DFT results

At the r²SCAN+rVV10 level, the band of the bend of OH bonded to two Hf (the 4th highest in wavenumber of 5 such; 2 modes per cell) at the reacting site after the step O-H* + (O)2HfCl2* → (O)3HfCl* + HCl (earlier: HfCl4 binds at O-H and loses Cl as HCl, then the grafted group loses Cl as HCl to another O-H; one surface proton had also moved) on OH-terminated monoclinic HfO2(001) (7.6 bridging OH nm⁻²) (slab model with a cell area of 1.1 nm²) (remark: such values missed their lab check in r2SCAN+rVV10; the product may have lower forms) shows a min. harmonic freq. in the band of 821 cm^-1, an upper end of the band's harmonic frequency range of 848 cm^-1 and a band position in the harmonic approximation with the electric vector perpendicular to the surface of 846 cm^-1.